Cd3CaO2S2 (No. 25) by GGA-PBEsol => mean electron mass 0.15 electron masses
SrMg2Pd (Cmcm), Ba substituting for Sr, 1 in 8 by HSE => substitution energy 0.10 eV